stannite-type copper magnesium tin selenide
functional: r²SCAN
vibrational Helmholtz energy A_vib at 50 K: 27 meV/atom
vibrational Helmholtz energy A_vib at 100 K: 22 meV/atom
vibrational Helmholtz energy A_vib at 200 K: -1 meV/atom
vibrational Helmholtz energy A_vib at 298 K: -35 meV/atom
vibrational Helmholtz energy A_vib at 600 K: -183 meV/atom
vibrational Helmholtz energy A_vib at 1000 K: -438 meV/atom

Ba2ScVO6 (Fm-3m, no. 225)
functional: r²SCAN
vibrational Helmholtz energy A_vib at 50 K: 56 meV/atom
vibrational Helmholtz energy A_vib at 100 K: 54 meV/atom
vibrational Helmholtz energy A_vib at 200 K: 43 meV/atom
vibrational Helmholtz energy A_vib at 298 K: 23 meV/atom
vibrational Helmholtz energy A_vib at 600 K: -74 meV/atom
vibrational Helmholtz energy A_vib at 1000 K: -260 meV/atom